Computed values

formula & symmetry & system & experiment & theory & remark & specific surface energy [J/m2] \\
\hline
CuGaSeS(011) & I2$_{1}$2$_{1}$2$_{1}$ & - & - & DFT (r2SCAN) & - & 0.5 \\
α-silicon nitride(11$\bar{2}$0) & - & - & Si3N4 (phase not stated): mean surface energy = 1.8 J/m² (clean powder) & DFT (r2SCAN) & may be polar & 2.7 \\
cubic GeTe & Fm-3m & (100) surface & - & r2SCAN+rVV10 & - & 0.4 \\
TlInSe2 & R-3m & (10-17) surface & - & r2SCAN+rVV10 & - & 0.4 \\
Ni$_{7}$Pd$_{3}$(11$\bar{2}$) & C2/m & - & - & DFT (r2SCAN) & - & 1.7 \\
Na$_{2}$AuBi(530) & Cmcm & - & - & DFT (r2SCAN) & - & 0.4 \\
TiO(SO$_{4}$) (titanyl sulfate) & P2$_{1}$2$_{1}$2$_{1}$ & (100) face & - & DFT (r2SCAN) & - & 0.5 \\
cubic antiperovskite rubidium auride oxide(110) & - & - & - & DFT (r2SCAN) & - & 0.2 \\
chalcopyrite zinc germanium phosphide(116) & - & - & - & DFT (r2SCAN) & - & 1.0 \\
Mg$_{5}$Se$_{4}$S(010) & Immm & - & - & DFT (r2SCAN) & - & 0.4 \\
TaAu$_{2}$(10$\bar{1}$2) & P6/mmm & - & - & DFT (r2SCAN) & - & 1.7 \\
YMn4Al8 & I4/mmm & (101) surface & - & DFT (r2SCAN) & - & 1.6 \\
GaAlTe$_{3}$(021) & Cc & - & - & r2SCAN+rVV10 & - & 0.5 \\
HfNb$_{6}$Mo$_{2}$(10$\bar{1}$) & C2/m & - & - & DFT (r2SCAN) & - & 2.4 \\
cubic potassium trichlorostannate(211) & - & - & - & r2SCAN+rVV10 & perhaps lowered by a distortion & 0.0 \\
Li$_{2}$BeCl$_{4}$(111) & Pnma & - & - & DFT (r2SCAN) & perhaps lowered by a distortion & 0.3 \\
FeAu3 & P4/mmm & (001) surface & - & DFT (r2SCAN) & - & 1.0 \\
GeSi$_{7}$(01$\bar{1}$8) & R3m & - & - & DFT (r2SCAN) & may be polar & 1.6 \\
TaB & Cmcm & (111) surface & - & DFT (PBEsol) & - & 3.5 \\
RbAuO$_{2}$(110) & Cmcm & - & - & DFT (r2SCAN) & - & 0.2 \\
ThPd$_{3}$(111) & Pm$\bar{3}$m & - & - & DFT (r2SCAN) & - & 1.1 \\
HfZrC(100) & C2/m & - & - & DFT (r2SCAN) & - & 1.7 \\
CdZn$_{2}$O$_{3}$(010) & Cc & - & - & DFT (r2SCAN) & - & 1.1 \\
In$_{4}$GeS$_{4}$(110) & Pa$\bar{3}$ & - & - & DFT (r2SCAN) & - & 0.7 \\
Cs$_{2}$TeS$_{4}$(22$\bar{1}$) & C2/m & - & - & r2SCAN+rVV10 & - & 0.3 \\
Mn$_{2}$Fe$_{3}$Al(001) & Cmmm & - & - & DFT (r2SCAN) & - & 2.3 \\
C54 TiSi2 & Fddd & (131) surface & - & DFT (r2SCAN) & - & 1.8 \\
P (phosphorus) & C2/m & (010) face & - & r2SCAN+D4 & - & 0.1 \\
Mg$_{2}$Si (magnesium silicide) & Fm$\bar{3}$m & (110) face & - & DFT (r2SCAN) & - & 0.9 \\
ErPbH & P4/nmm & (111) surface & - & r2SCAN+rVV10 & - & 1.1 \\
Li$_{2}$Ta$_{4}$O$_{11}$(10$\bar{1}$4) & R$\bar{3}$c & - & - & DFT (r2SCAN) & - & 1.1 \\
Sr$_{2}$NiNbO$_{6}$(110) & Fm$\bar{3}$m & - & - & DFT (r2SCAN) & - & 1.4 \\